Computed values

| Formula | Symmetry | Case | Theory | Result |
|---|---|---|---|---|
| Pd4PtTa2 (100) | C2/m | 8.9 Å thick | HSE06 | average DOS within approximately ±0.2 eV of the Fermi level 0.462 states/eV per atom |
| Ni2LaSbN | Cmcm | - | PBEsol | E_f -0.7 eV atom⁻¹ |
| WZr2Hf3Si6C12 | P31m | - | SCAN+rVV10 | average DOS within approximately ±0.4 eV of the Fermi level 0.237 states/eV per atom |
| Ti2GaN | P63/mmc | Co substituting for Ga, 1 in 8 | PBEsol | substitutional energy 1.5 eV |